| Formula | Space group | Method | ab-plane effective electron mass [m_0] | Electron effective mass m_e* along the c direction [m_0] |
|---|---|---|---|---|
| Rb2NaScBr6 | I4/m | r2SCAN+rVV10 | 6.4 | 3.2 |